DFT results

a-In-Ga-Zn-O (In:Ga:Zn = 1:4:1) containing an H_i defect, 174-atom model no. 8, E$_{F}$ = E$_{CBM}$, chemical potential from ½H$_{2}$ by HSE06 (relaxed in HSE06) (remark: a learned potential made the glass; not checked against measurements) → defect formation energy at the lowest-energy site, q = +1 -0.69 eV, formation energy at the most stable site in charge state -1 (hydride only at charge -1) 0.43 eV
amorphous In-Ga-Zn oxide (In:Ga:Zn = 1:2:1), O atom (bonded to 1 In, 2 Ga and 1 Zn; 2.85 Å from the defect) at interstitial H (charge -1; as a hydroxyl; nearest metals Ga at 2.4 Å, Zn at 2.5 Å, Zn at 2.5 Å, In at 2.6 Å and Ga at 2.8 Å) by r2SCAN (remark: such values missed their lab check; a learned potential made the glass; metals trap two of the electrons, and in HSE06 such forms are almost never as stable as charge +1; the sign means little, as η is near 1) → ¹⁷O quadrupolar coupling constant C_Q 3.66 MHz, η$_{Q}$ 0.92
clean Cu(111), reaction HfCp(NMe2)3 → Hf(C5H5)(NMe2)2* + NMe2* (HfCp(NMe2)3 = (cyclopentadienyl)tris(dimethylamido)hafnium) at a full inhibitor layer of CF3COOH (bound by CF3COOH → C2O2F3* + ½ H2; 6.1 per nm²), less one molecule per cell,, 1.48 nm² supercell by rev-vdW-DF2//r2SCAN+rVV10 (remark: not checked against measurements; a surface atom is drawn up, over an unknown barrier; the inhibitors move aside, over an unknown barrier) → reaction energy before product desorption, relative to the separated reactants -0.04 eV
the gas-phase dissociation Ge(OEt)3⁺ → Ge(OEt)2⁺ (rearranged) + OEt by ωB97M-V//ωB97X-D3(BJ) (remark: not checked against measurements; a structure keeps a stray imaginary mode) → 0 K dissociation energy 3.18 eV
clean Ir(111), N atom (bonded to O, and to 3 Ir of the surface) of intact adsorbed NO, 0.98 nm⁻² coverage by RPBE ΔSCF on r2SCAN+rVV10 geometries (remark: not checked against measurements) → N 1s CLS relative to N coordinated to 3 H in an isolated NH$_{3}$ molecule, with the pre-adsorption surface work function added 0.37 eV
cubic BAs [F-43m], vacancy of B next to interstitial H, in its lowest form at each charge by HSEsol (remark: not checked against measurements) → (-/2-) CTL above the VBM 1.10 eV, d(E$_{T}$ − E$_{V}$)/dp, -1/-2 level 8 meV/GPa, pressure dependence of the (-1/-2) level depth below E$_{C}$, d(E$_{C}$ − E$_{T}$)/dP -14 meV/GPa
amorphous In-Ga-Zn-O (In:Ga:Zn = 1:1:4), Zn atom (bonded to 4 O; 3.59 Å from the defect) at an O vacancy (charge +2; the missing O was bonded to 1 In, 1 Ga and 1 Zn; nearest metals In at 2.3 Å, Zn at 2.5 Å, Ga at 2.7 Å, In at 3.4 Å and In at 3.5 Å) by r2SCAN (remark: not checked against measurements; a learned potential made the glass; without the cell's charged background, about 0.2 eV higher per unit of positive charge; with the core hole its sign may differ) → Zn 1s binding energy shift in the initial-state approximation, relative to the Zn mean in the pristine film 0.52 eV, initial-state Zn 1s core-level binding energy shift relative to the same atom in the defect-free structure 0.05 eV
Ru(0001) (bare) versus the hydroxylated monoclinic ZrO$_{2}$($\bar{1}$11) surface (4.5 bridging OH groups per nm²), initial uptake of tricarbonyl(trimethylenemethane)ruthenium after the inhibitor butylphosphonic acid (100 Pa; a layer with a one-molecule gap in each cell wherever it stays), 10 Pa precursor partial pressure by transition-state theory on r2SCAN+rVV10 (no better than guessing on published processes) (remark: this method missed its lab check on sticking probabilities; first steps on ideal surfaces, not a film's selectivity; this approach missed its lab check on selectivity; uptake on Ru(0001) is rough; uptake on ZrO2 is rough) → orders of magnitude by which uptake on Ru(0001) is faster than on ZrO$_{2}$ at 150 °C 3.9, orders of magnitude by which uptake on Ru(0001) is faster than on ZrO$_{2}$ at 250 °C 3.0
clean Ru(0001), reaction HfCp(NMe2)3 → C11H22HfN3* + H* (by C-H scission; HfCp(NMe2)3 = (cyclopentadienyl)tris(dimethylamido)hafnium) at a full inhibitor layer of (dimethylamino)trimethylsilane (bound by SiMe3(NMe2) → SiC5H14N* + ½ H2; 1.9 per nm²), 1.57 nm² surface unit cell, gas-phase pressure of 10 Pa by transition-state theory on optB88-vdW//r2SCAN+rVV10 (remark: not checked against measurements; an unconfirmed saddle; the inhibitors move aside, over an unknown barrier; with estimated vibrations) → Arrhenius E$_{a}$ of the reaction from the adsorbed state at 250 °C 0.64 eV, log10 of the surface reaction rate constant relative to the adsorbed state, k in s⁻¹, T = 250 °C 2.2, log10 of the rate constant of the reverse reaction in s⁻¹ at 250 °C 3.3, log10 of the reaction probability per surface collision at 250 °C -12.7
an isolated pair of neutral As and Tc atoms, lowest electronic state found, relative to the separate atoms by scalar-relativistic PBE0 (remark: not checked against measurements) → potential energy of interaction with the atoms 1.3 Å apart 40.65 eV, potential energy of interaction with the atoms 1.4 Å apart 24.59 eV, potential energy of interaction with the atoms 1.5 Å apart 14.13 eV, potential energy of interaction with the atoms 1.6 Å apart 7.395 eV, potential energy of interaction with the atoms 1.8 Å apart 0.469 eV, potential energy of interaction with the atoms 2 Å apart -1.987 eV
reaction NH3* + Cl* → NH2* + HCl* on Ni/Si-terminated NiSi(010) (axes b < a < c) by r2SCAN+rVV10//rev-vdW-DF2 (remark: not checked against measurements) → ΔE of reaction with adsorbates at infinite separation 1.42 eV
regular Al-O bond near the interface of Al2O3 on cation-terminated In0.5Ga0.5As(001), 1.3 Å into the amorphous Al2O3 from interface 1, the upper cation-terminated (001) face of In0.5Ga0.5As against Al2O3, total charge 0, reaction: among the atoms of Al-O + H2, a step that breaks Ga-O, O-Al, O-Al and H-H and forms Ga-H, In-O and O-H by HISS (remark: one path at one site in one model; not checked against measurements) → final-state energy relative to the isolated neutral site and gas-phase H$_{2}$ 1.29 eV
pristine C54 TiSi$_{2}$(001), C atom (in C4F3; bonded to F and C, and to Si of the surface) of reacted hexafluorobutadiene (split into C4F3 (on Si and Ti) and 3 × F (on Ti)), 0.64 nm⁻² coverage by r2SCAN ΔSCF on r2SCAN+rVV10 geometries (remark: its lab check passed, but had no case like this; the thin slab distorts; the surface is metastable, as it has a lower form; other products may be lower) → C 1s binding energy (referenced to the Fermi level, calibrated to one measured line) 285.10 eV
Ge-substituted Pca2₁ ZrO$_{2}$, 6.25% of cation sites, (001) epitaxial film, biaxial strain of -1%, alloy modelled by one Zr$_{30}$Ge$_{2}$O$_{64}$ SQS, spatially uniform switching where the spacer layers turn polar and the polar layers turn into spacers by PBEsol (remark: the same calculation in r2SCAN+rVV10 missed its lab check; real films switch at far lower fields) → intrinsic coercive field from the maximum slope of the switching path, forward 6.0 MV/cm, backward-switching intrinsic E$_{c}$, from the steepest gradient of the energy–polarization path 6.5 MV/cm
H-precovered Si(001)-(2×1), reaction site excepted, with one As atom in the subsurface directly under the site, reaction Cl* + H* → HCl(g) (recombinative desorption) at neighbouring atoms of two dimers in one row (Si-Cl and Si-H), 2.36 nm² surface cell by HSE06-D3(BJ)//r2SCAN+rVV10 (remark: r2SCAN+rVV10 missed its lab check on barriers) → backward barrier from the adsorbed products 0.16 eV
BuSH adsorbed on Si(100)-(2×1), with one H on each dimer atom, non-dissociative adsorption, θ = 0.85 nm⁻² by r2SCAN+rVV10 (remark: not checked against measurements) → binding energy to the surface (negative if bound) -0.36 eV
vacuum-separated ZrO$_{2}$ (111) slab containing 5 cation planes and constructed from the cubic structure (space group Fm-3m), at +1.5% biaxial strain, bare, held to its symmetry by LDA on r2SCAN+rVV10 geometries (remark: not checked against measurements; keeps its phase only while its symmetry is held) → γ$_{surf}$ (mean of both faces, relative to the equally strained crystal) 1.39 J m⁻², excess energy over the strain-free bulk monoclinic polymorph (P21/c) 526.0 meV per cation, absolute value of the vacuum-level discontinuity across the film 0.00 eV
gas-phase ligand exchange Al(CH3CH(CH3)O)(CH3)2 + BH3 → AlH(CH3)2 + BH2OCH(CH3)2 by ωB97X-D3(BJ) → reacting Al-O bond length in reactant 1 1.70 Å, MBO of the reacting Al–O bond in reactant 1 1.14, Al Hirshfeld charge (first reactant) 0.61 e, reacting B-H bond distance in reactant 2 1.20 Å, Mayer bond order (MBO) of the reactive B–H bond in the second reactant 0.98, B Hirshfeld charge (reactant 2) 0.18 e
InGaZnO$_{4}$ (IGZO) [P2/m], H–vacancy defect pair (H$_{\mathrm{i}}$–v$_{\mathrm{In}}$), Ga and Zn ordered in rows, charge -1, spin 1/2, on the In site with 6 O at a mean 2.19 Å, about Cs symmetry, nucleus: Ga with 5 O at 1.87 to 2.17 Å, 3.7 Å from the atom with the most spin, mean of 2 alike by r2SCAN on HSE06 geometries (remark: the isotropic part lacks core polarization; in a test radical the isotropic part was over 25% off the all-electron value) → Fermi contact term for ⁶⁹Ga -6.93 MHz, Ga-69 dipolar hyperfine constant A$_{dip}$ (A∥ = A$_{iso}$ + 2A_dip) 0.31 MHz
glassy HfO$_{2}$, reaction Hf-O + NH3 → Hf-NH2 + H-O of one molecule with one Hf-O bond, single typical site: bond length 2.25 Å, Hf under attack with 6 O neighbors, departing O with 3 Hf neighbors and angles to the bond of 106° and 140° by transition-state theory on r2SCAN+rVV10 (remark: not checked against measurements; a learned potential made the glass; other bonds change too; the search is unsure in glasses with a metal; includes the molecule's move from another atom, where it may react more easily; the attacked bond doesn't fully break; no tunnelling or back reaction) → lg k at 400 °C (rate constant k in s⁻¹, reactant molecule already beside the bond) 0.6, lg k at 900 °C (rate constant k in s⁻¹, reactant molecule already beside the bond) 5.9
(101)-oriented α-cristobalite SiO$_{2}$ with a single-silanol surface concentration of 4.9 × 10¹⁴ cm⁻², Si atom (in C3H7ClSi; bonded to C and Cl, and to O of the surface) of the adsorbed product of the step O-Si(nPr)Cl2* + H → O-Si(nPr)Cl* + HCl (earlier: Si(nPr)Cl3 binds at O-H and loses Cl as HCl), 0.61 nm⁻² coverage by r2SCAN on r2SCAN+rVV10 geometries (remark: the product may have lower forms) → Bader atomic charge q(Si) in the electronic ground state 2.19 e, Q$_{Bader}$ of Si (final state, incl. core-hole charge) 1.87 e, local spin moment m$_{s}$(Si) in the ground state 0.29 Bohr magnetons, local spin magnetic moment on Si in the core-hole state 0.33 Bohr magnetons, adsorbate's uptake of Bader electrons in response to core ionisation (overstates the charge transfer) 0.28
Sn on In's site with added H near the interface of amorphous Al2O3 on bixbyite In2O3(001), 0.9 Å into the bixbyite In2O3 from interface 1 by HISS (remark: one site in one model; shallow levels aren't counted) → equilibrium charge state at any Fermi energy within the band gap of bixbyite-phase In$_{2}$O$_{3}$ 2 e
clean TiN(100) surface, ordered monolayer of the phosphonic acid C10H6F17O3P (R-PO(OH)2 → RPO3* + H2, R = 1H,1H,2H,2H-perfluorodecyl), grafting density 3.74 molecules/nm², 2 per simulation cell by BEEF-vdW on rev-vdW-DF2 geometries (remark: not checked against measurements) → SAM formation energy per molecule vs the unfunctionalized surface and gas-phase precursor (negative if exothermic) -3.47 eV, substrate workfunction (WF) before SAM deposition 3.14 eV
slab model of the orthorhombic Pca21 Hf$_{0.5}$Zr$_{0.5}$O$_{2}$ (010) surface (free-standing, 6 cation layers), polar axis: c, cation order: alternating Hf/Zr planes, biaxial strain: -3%, adsorbates: none by r2SCAN on r2SCAN+rVV10 geometries (remark: not checked against measurements) → γ$_{surf}$ (mean of both faces, relative to the equally strained crystal) 1.94 J m⁻², excess energy over the strain-free bulk monoclinic polymorph (P21/c) 653.4 meV per cation, E$_{bulk}$(parent crystal, same strain) − E$_{bulk}$(monoclinic P21/c, unstrained) 149.3 meV per cation, absolute value of the vacuum-level discontinuity across the film 0.00 eV
B$_{4}$Ca$_{2}$Rh$_{5}$ [Fmmm], r2SCAN-relaxed structure, a < b < c by LAK → ρ₀λ product along a (constant mean free path approximation) 18.3 ×10⁻¹⁶ Ω m², ρ₀λ product along b (constant mean free path approximation) 20.0 ×10⁻¹⁶ Ω m², (ρ₀λ)_c, constant mean free path 16.0 ×10⁻¹⁶ Ω m², resistivity times electron mean free path (same λ for all states, from the directional mean of the conductivity) 18.0 ×10⁻¹⁶ Ω m²
surface reaction SiHCl$_{2}$_ads → SiCl$_{2}$_ads + H_ads on single-crystal Mo(110) by harmonic transition-state theory on rev-vdW-DF2 (remark: this method missed its lab check on barriers; further bonds break past the saddle) → log10 of the forward rate coefficient in s⁻¹ at 200 °C 12.6, log10 of the forward rate coefficient in s⁻¹ at 300 °C 12.8, log10 of the forward rate coefficient in s⁻¹ at 400 °C 12.9, log10(k$_{rev}$/s⁻¹) at 300 °C, per site at unit coverages 10.5
Ge(100)-(2×1) with one OH and one H on each dimer, all OH on the same side of the dimer row, etch step (*Ge)2(*GeH)Ge(OH) + HF(g) + H2O(g) → (*Ge)2(*GeH)GeF + H2O(g) + H2O(g) (HF replacing OH, with H2O as the proton's relay), at a site where one Ge atom starts bonded to O at 1.80, Ge at 2.44, Ge at 2.45, Ge at 2.51 Å, 1.28 nm² cell by transition-state theory on RPBE//r2SCAN+rVV10 (remark: r2SCAN+rVV10 missed its lab check on barriers; the products lie above the transition state) → log10 of the first-order rate constant in s⁻¹ for reaction of the adsorbed reactant at 25 °C 4.3, log10 of the first-order rate constant in s⁻¹ for reaction of the adsorbed reactant at 250 °C 7.7, log10 of the first-order rate constant in s⁻¹ for reaction of the adsorbed reactant at 600 °C 9.5
amorphous In-Ga-Zn oxide (In:Ga:Zn = 1:1:2), O atom (bonded to 1 Ga and 3 Zn at 1.95 to 2.07 Å), defect-free, quenched sample 2 by r2SCAN (remark: such values missed their lab check; a learned potential made the glass; the sign means little, as η is near 1) → ¹⁷O quadrupolar coupling constant C_Q 1.96 MHz, η$_{Q}$ 0.96
Ru_3/RuO$_{2}$(110) (clean surface), before reaction with the surface by PBEsol (remark: the same calculation in r2SCAN+rVV10 missed its lab check; rests on an intact structure that is metastable against reacting with the surface; the slab's magnetism may be an artefact; the heaped form may be barely stable, or a saddle) → energy of the heaped or upright form less the flat-lying form 1.05 eV
single Rh atom on freestanding monolayer 1H-MoS$_{2}$ with a top-and-bottom S pair both substituted by O, in its adsorbed configuration by r2SCAN+rVV10 → Bader partial charge of rhodium 0.38 e, Hirshfeld moment on Rh 0.91 Bohr magnetons, total magnetisation 1 Bohr magnetons, minimum Rh–O distance 2.22 Å, minimum Rh–S distance 2.25 Å, minimum Rh–Mo distance 2.66 Å
beta-silicon nitride [P6$_{3}$/m], Zn-for-Si substitution (ZnSi), μ$_{tot}$(q = 0) = 2 μB, μ$_{tot}$(q = -1) = 1 μB by DD-r2SCAN + one-dimensional multiphonon theory with HSE06 coupling (remark: from an extrapolated curve; near or past the s-wave limit, so it only shows fast capture; such values missed their lab check badly, and real capture can be far faster) → σ$_{p}$ (direct multiphonon, 300 K, q = -1) 6.5e-13 cm²
amorphous TiO$_{2}$ with 4.1 OH/nm², bis(cyclopentadienyl)dimethylhafnium adsorbed, 1.46 nm² surface unit cell, gas-phase pressure of 10 Pa by transition-state theory on r2SCAN+rVV10 (remark: not checked against measurements; one patch of a glass that a learned potential made) → log10 of the fractional coverage of physisorbed or chemisorbed intact molecules in equilibrium with the gas at 250 °C, not counting reactions -4.6